Simulation summary

When Ag6AsPO8 [R3] is calculated with LDA, the hole conductivity effective mass (directional harmonic mean) is 1.970 m_0.

We ran r²SCAN on Ti5Rh4Pd [P4/mmm] and found that its length of lattice vector a is 2.934 Å and its c-axis lattice parameter is 17.30 Å.

We ran HSE06 on the (001) clinopyroxene CoSrGe2O6 surface (film 7.9 angstroms in thickness) and found that its net spin moment is 0.30 μ_B/atom.

We ran HSE06 on the (101) tetragonal Ni2SrGe2 surface [#139] (film 7.6 angstroms in thickness) and found that its DOS within ~0.2 eV of EF is 0.423 states/eV per atom.